W (Pm-3n), Si migration by the interstitial mechanism | PBEsol on r2SCAN geometries (remark: not checked against measurements) | highest saddle-point energy along the Si diffusion path relative to bulk Si 5.27 eV
ZrB2 (P6/mmm), migration of the Pt interstitial | RPBE on r2SCAN geometries (remark: not checked against measurements; may not be converged with the cell's size; a lower path may be missing) | highest saddle-point energy along the Pt diffusion path relative to bulk Pt 11.23 eV
TiB2 (P6/mmm), migration of the Sn interstitial | PBEsol on r2SCAN geometries (remark: not checked against measurements; may not be converged with the cell's size; a lower path may be missing) | highest saddle-point energy along the Sn diffusion path relative to bulk Sn 17.26 eV
TaN (P-62m), migration of the Rh interstitial | r²SCAN (remark: not checked against measurements; may not be converged with the cell's size) | highest saddle-point energy along the Rh diffusion path relative to bulk Rh 9.88 eV
Nb (Im-3m), migration of the Zn interstitial | r²SCAN (remark: not checked against measurements) | highest saddle-point energy along the Zn diffusion path relative to bulk Zn 2.92 eV